DFT results

w-AlN, P atom occupying a N lattice site (P_N), zero net charge
functional: r2SCAN meta-GGA
radial distance R of the 3 nearest Al atoms from P: 2.17 angstrom
radial force constant kr between P and each of its 3 nearest Al neighbours: 13.9 eV/Å²
distance between P and its 4th closest Al neighbour: 2.21 angstrom
P–Al stretching force constant for the 4th nearest Al atom: 11.6 eV/Å²